Simulation summary

According to r2SCAN, Nb3As3I2Br (Cm) has a calculated VBM–CBM gap of 0.00 eV. At the r2SCAN+rVV10 level, the (010) face of HgP4 (P21/c) (slab thickness = 13.0 Å) shows a valence band maximum below the vacuum level of 5.07 eV.